formula, symmetry, case, functional, work function φ [eV]
ZrTiN2, R-3m, "(11-20) surface, 7.8 Å film", r²SCAN, 2.65